Within HSE06 on r²SCAN geometries, an O atom (bonded to 1 In and 3 Zn; 2.49 Å from the defect) at interstitial H (charge -1; as a hydroxyl; nearest metals Zn at 2.4 Å, Zn at 2.4 Å, Zn at 2.4 Å, Zn at 2.4 Å and In at 2.5 Å) in amorphous InZnO_x (In/Zn = 1/2) (remark: such values missed their lab check; a learned potential made the glass; it may ionize in a larger cell; metals trap two of the electrons, and in HSE06 such forms are almost never as stable as charge +1) is found to have a ¹⁷O quadrupolar coupling constant C_Q of -2.29 MHz.
Within DFT-r2SCAN, an O atom (bonded to 1 In and 2 Ga; 4.00 Å from the defect) at interstitial H (charge -1; as H on metal; nearest metals Zn at 1.6 Å, Ga at 2.9 Å, In at 3.0 Å, Zn at 3.0 Å and In at 3.5 Å) in amorphous In-Ga-Zn oxide (In:Ga:Zn = 2:1:2) (remark: such values missed their lab check; a learned potential made the glass; usually not the lowest form at this charge) is found to have a ¹⁷O quadrupolar coupling constant C_Q of 4.96 MHz and an asymmetry parameter η of the electric field gradient tensor of 0.37.
Within HSE06 on r²SCAN geometries, an O atom (bonded to 2 Ga and 1 Zn; to 3 Ga and 1 Zn without the defect; 3.68 Å from the defect) at interstitial H (charge -1; as a hydroxyl; nearest metals Ga at 2.3 Å, Ga at 2.6 Å, Ga at 2.7 Å, Zn at 3.0 Å and Ga at 3.2 Å) in amorphous GaZnO_x (Ga/Zn = 5/1) (remark: such values missed their lab check; a learned potential made the glass; metals trap two of the electrons; includes a lasting rearrangement of the glass) is found to have a ¹⁷O quadrupolar coupling constant C_Q of 5.27 MHz.
Within DFT-r2SCAN, an O atom (bonded to 1 In and 2 Ga; 3.37 Å from the defect) at an O vacancy (charge 0; the missing O was bonded to 1 In and 2 Ga; nearest metals Ga at 1.6 Å, Ga at 2.1 Å, In at 2.2 Å, Ga at 3.0 Å and Ga at 3.3 Å) in amorphous InGaO_x (In/Ga = 1/5) (remark: such values missed their lab check; a learned potential made the glass) is found to have a ¹⁷O quadrupolar coupling constant C_Q of 5.02 MHz and an asymmetry parameter η of the electric field gradient tensor of 0.81.
An O atom (bonded to 2 In, 1 Ga and 1 Zn; 3.06 Å from the defect) at an O vacancy with one H 2.9 Å away (charge -1; as H on metal; the missing O was bonded to 2 In and 2 Ga; the metals nearest to the vacant site are Zn at 0.9 Å, In at 2.2 Å, In at 2.4 Å, Ga at 2.6 Å and Zn at 3.4 Å) in amorphous In-Ga-Zn oxide (In:Ga:Zn = 2:3:1) was studied in DFT-r2SCAN (remark: such values missed their lab check; a learned potential made the glass; metals trap two of the electrons, and in HSE06 such forms are almost never as stable as charge +1), where its ¹⁷O quadrupolar coupling constant C_Q equals 2.85 MHz and its asymmetry parameter η of the electric field gradient tensor equals 0.61.
Within LAK on r²SCAN geometries, an O atom (bonded to 1 In, 1 Ga and 1 Zn; 3.24 Å from the defect) at an O vacancy with one H 2.5 Å away (charge -1; as H on metal; the missing O was bonded to 1 Ga and 2 Zn; the metals nearest to the vacant site are Zn at 1.3 Å, Ga at 1.7 Å, Ga at 2.8 Å, Zn at 2.9 Å and Zn at 3.4 Å) in amorphous multicomponent oxide with In, Ga and Zn cations in a mole ratio of 1:3:6 (remark: such values missed their lab check; a learned potential made the glass; metals trap two of the electrons, and in HSE06 such forms are almost never as stable as charge +1) is found to have a ¹⁷O quadrupolar coupling constant C_Q of 4.15 MHz.
An O atom (bonded to 2 Ga and 2 Zn; to 1 Ga and 2 Zn without the defect; 3.89 Å from the defect) at an O vacancy (charge +2; the missing O was bonded to 1 In, 1 Ga and 1 Zn; nearest metals Ga at 2.0 Å, Zn at 2.3 Å, In at 2.8 Å, Ga at 3.1 Å and Zn at 3.1 Å) in amorphous multicomponent oxide with In, Ga and Zn cations in a mole ratio of 1:4:1 was studied in LAK on r²SCAN geometries (remark: such values missed their lab check; a learned potential made the glass; includes a lasting rearrangement of the glass), where its ¹⁷O quadrupolar coupling constant C_Q equals -3.19 MHz.
Within LAK on r²SCAN geometries, an O atom (bonded to 4 In; 3.26 Å from the defect) at interstitial H (charge -1; as a hydroxyl; nearest metals Ga at 2.6 Å, Ga at 2.6 Å, In at 2.6 Å, Ga at 2.6 Å and In at 2.7 Å) in amorphous multicomponent oxide with In, Ga and Zn cations in a mole ratio of 3:2:1 (remark: such values missed their lab check; a learned potential made the glass; it may ionize in a larger cell; metals trap two of the electrons, and in HSE06 such forms are almost never as stable as charge +1) is found to have a ¹⁷O quadrupolar coupling constant C_Q of 1.53 MHz.
Within r²SCAN with semicore states, an O atom (bonded to 3 Ga at 1.81 to 1.92 Å) in amorphous GaZnO_x (Ga/Zn = 2/1) (quenched, defect-free, sample ID 7) (remark: such values missed their lab check; a learned potential made the glass) is found to have a ¹⁷O quadrupolar coupling constant C_Q of 5.32 MHz.
An O atom (of a hydroxyl; neighbours Zn at 1.91 Å (which has 4 O), In at 2.16 Å (5 O), In at 2.17 Å (6 O); H at 1.073 Å; 1.07 Å from the defect) at interstitial H (charge +1; as a hydroxyl; nearest metals Zn at 2.4 Å, Zn at 2.5 Å, In at 2.6 Å, In at 2.7 Å and In at 2.7 Å) in amorphous InZnO_x (In/Zn = 1/3) was studied in HSE06 on r²SCAN geometries (remark: such values missed their lab check; a learned potential made the glass), where its ¹⁷O quadrupolar coupling constant C_Q equals 2.17 MHz and its asymmetry parameter η of the electric field gradient tensor equals 0.17.
An O atom (bonded to 1 In, 1 Ga and 1 Zn; 3.31 Å from the defect) at an O vacancy holding one H (charge -1; as H on metal; the missing O was bonded to 2 In and 2 Zn; nearest metals Zn at 1.8 Å, Zn at 2.0 Å, In at 2.1 Å, In at 2.6 Å and Zn at 3.8 Å) in amorphous InGaZnO4 was studied in HSE06 on r²SCAN geometries (remark: such values missed their lab check; a learned potential made the glass; it may ionize in a larger cell; metals trap two of the electrons, and in HSE06 such forms are almost never as stable as charge +1), where its ¹⁷O quadrupolar coupling constant C_Q equals 5.18 MHz.
Within r²SCAN with semicore states, an O atom (bonded to 4 In at 2.05 to 2.29 Å) in amorphous In-Ga-Zn oxide (In:Ga:Zn = 10:1:1) (defect-free, quenched sample 6) (remark: such values missed their lab check; a learned potential made the glass) is found to have a ¹⁷O quadrupolar coupling constant C_Q of 1.58 MHz.
An O atom (bonded to 4 In; 3.45 Å from the defect) at interstitial H (charge -1; as a hydroxyl; nearest metals Zn at 2.5 Å, In at 2.6 Å, In at 2.6 Å, Zn at 2.7 Å and In at 2.9 Å) in amorphous InZnO_x (In/Zn = 2/1) was studied in DFT-r2SCAN (remark: such values missed their lab check; a learned potential made the glass; it may ionize in a larger cell; metals trap two of the electrons, and in HSE06 such forms are almost never as stable as charge +1; includes a lasting rearrangement of the glass; the sign means little, as η is near 1), where its ¹⁷O quadrupolar coupling constant C_Q equals -1.45 MHz and its asymmetry parameter η of the electric field gradient tensor equals 0.92.
An O atom (bonded to 2 In and 1 Ga at 1.83 to 2.18 Å) in amorphous InGaO_x (In/Ga = 1/1) (quenched, defect-free, sample ID 7) was studied in LAK on r²SCAN geometries (remark: such values missed their lab check; a learned potential made the glass), where its ¹⁷O quadrupolar coupling constant C_Q equals 2.80 MHz.
An O atom (bonded to 3 In and 1 Zn; 3.92 Å from the defect) at interstitial H (charge +1; as a hydroxyl; nearest metals Zn at 2.2 Å, In at 2.6 Å, In at 2.7 Å, In at 2.7 Å and In at 2.9 Å) in amorphous InZnO_x (In/Zn = 1/1) was studied in LAK on r²SCAN geometries (remark: such values missed their lab check; a learned potential made the glass), where its ¹⁷O quadrupolar coupling constant C_Q equals -1.66 MHz.
Within DFT-r2SCAN, an O atom (bonded to 1 In, 1 Ga and 2 Zn; 2.57 Å from the defect) at an O vacancy holding two H (charge +2; as one H on metal and a hydroxyl; the missing O was bonded to 2 In and 1 Ga; nearest metals Ga at 1.7 Å, In at 2.3 Å, In at 2.9 Å, In at 3.3 Å and Zn at 3.4 Å) in amorphous multicomponent oxide with In, Ga and Zn cations in a mole ratio of 3:1:1 (remark: such values missed their lab check; a learned potential made the glass; includes a lasting rearrangement of the glass; the sign means little, as η is near 1) is found to have a ¹⁷O quadrupolar coupling constant C_Q of -2.51 MHz and an asymmetry parameter η of the electric field gradient tensor of 0.98.
Within LAK on r²SCAN geometries, an O atom (bonded to 1 In and 2 Zn; 3.80 Å from the defect) at interstitial H (charge +1; as a hydroxyl; nearest metals Zn at 2.4 Å, Zn at 2.4 Å, In at 2.6 Å, Ga at 2.7 Å and In at 2.9 Å) in amorphous multicomponent oxide with In, Ga and Zn cations in a mole ratio of 5:1:6 (remark: such values missed their lab check; a learned potential made the glass) is found to have a ¹⁷O quadrupolar coupling constant C_Q of 4.43 MHz.
An O atom (bonded to 3 Ga; 2.78 Å from the defect) at an O vacancy (charge +2; the missing O was bonded to 3 Ga; nearest metals Ga at 1.6 Å, Ga at 2.5 Å, Ga at 2.7 Å, Ga at 3.2 Å and Ga at 3.3 Å) in amorphous Ga2O3 was studied in HSE06 on r²SCAN geometries (remark: such values missed their lab check; a learned potential made the glass), where its ¹⁷O quadrupolar coupling constant C_Q equals 5.84 MHz.
Within LAK on r²SCAN geometries, an O atom (bonded to 4 In; 2.53 Å from the defect) at interstitial H (charge -1; as a hydroxyl; nearest metals In at 2.5 Å, In at 2.6 Å, In at 2.7 Å, In at 2.8 Å and In at 2.9 Å) in amorphous In2O3 (remark: such values missed their lab check; a learned potential made the glass; it may ionize in a larger cell; metals trap two of the electrons, and in HSE06 such forms are almost never as stable as charge +1; includes a lasting rearrangement of the glass; the sign means little, as η is near 1) is found to have a ¹⁷O quadrupolar coupling constant C_Q of -2.31 MHz.
Within HSE06 on r²SCAN geometries, an O atom (bonded to 2 Ga and 1 Zn; 3.09 Å from the defect) at an O vacancy (charge +2; the missing O was bonded to 1 In and 2 Zn; nearest metals Zn at 2.0 Å, In at 2.0 Å, Zn at 2.1 Å, Ga at 3.5 Å and In at 3.7 Å) in amorphous In-Ga-Zn oxide (In:Ga:Zn = 1:2:1) (remark: such values missed their lab check; a learned potential made the glass; includes a lasting rearrangement of the glass) is found to have a ¹⁷O quadrupolar coupling constant C_Q of 6.40 MHz.
Within LAK on r²SCAN geometries, an O atom (bonded to 1 In and 2 Ga; 2.69 Å from the defect) (the higher in coupling of 2 such) at an O vacancy holding one H (charge +1; as H on metal; the missing O was bonded to 3 Ga; nearest metals Ga at 1.9 Å, Ga at 2.3 Å, Ga at 2.7 Å, Ga at 2.9 Å and Ga at 2.9 Å) in amorphous InGaO_x (In/Ga = 1/2) (remark: such values missed their lab check; a learned potential made the glass) is found to have a ¹⁷O quadrupolar coupling constant C_Q of 4.04 MHz.
Within r²SCAN with semicore states, an O atom (bonded to 1 In and 2 Zn at 1.90 to 2.11 Å) in amorphous multicomponent oxide with In, Ga and Zn cations in a mole ratio of 2:1:3 (quenched, defect-free, sample ID 4) (remark: such values missed their lab check; a learned potential made the glass) is found to have a ¹⁷O quadrupolar coupling constant C_Q of 3.50 MHz.
An O atom (bonded to 4 In at 2.15 to 2.32 Å) in amorphous InZnO_x (In/Zn = 5/1) (quenched, defect-free, sample ID 6) was studied in LAK on r²SCAN geometries (remark: such values missed their lab check; a learned potential made the glass), where its ¹⁷O quadrupolar coupling constant C_Q equals 1.77 MHz.
An O atom (bonded to 2 Ga and 1 Zn at 1.84 to 1.97 Å) (the higher in coupling of 2 such) in amorphous Ga-Zn oxide (Ga:Zn = 1:1) (defect-free, quenched sample 5) was studied in LAK on r²SCAN geometries (remark: such values missed their lab check; a learned potential made the glass), where its ¹⁷O quadrupolar coupling constant C_Q equals 4.54 MHz.